Task: estimate the PBEsol result for B2 cobalt monoaluminide (+1.5% uniaxial strain along [001]).
Answer: atomic volume 11.3 Å³/atom

Task: estimate the MACE-MPA-0 (machine-learned potential) result for ordered Si0.5Ge2.5P4 [#6].
Answer: lowest zone-center optical phonon frequency (negative if imaginary) -110.2 cm^-1